At the r²SCAN+rVV10 level, LaPI (C2/m) shows a La-site Vzz of 5.73 ×10²¹ V/m², an electric field gradient asymmetry η at the lanthanum nucleus of 0.23, an absolute value of eQV_zz/h at the lanthanum nucleus of 28.6 MHz, a maximum lanthanum nuclear quadrupole resonance (NQR) frequency of 6.08 MHz, a P-site Vzz of 10.2 ×10²¹ V/m² and an electric field gradient asymmetry η at the phosphorus nucleus of 0.25. At the r²SCAN level, CuSbO₃F (P-1) shows a hole effective mass at 6 degrees from the crystallographic c direction of 8.7 m_e, a hole effective mass mh* at 7° from the b* axis of 22 m_e and a valence-band hole effective mass at an angle of 5° to a of 50 m_e.